Computed values

| Compound | Symmetry | Method | Remark | Alloy formation enthalpy from the Cmcm parent compounds Y2Al3 and Y2Zn3 [meV atom⁻¹] |
|---|---|---|---|---|
| Y4Al5Zn | Amm2, No. 38 | HSE06 | doubtful: it includes the strain energy of another functional's geometry | -8.204 |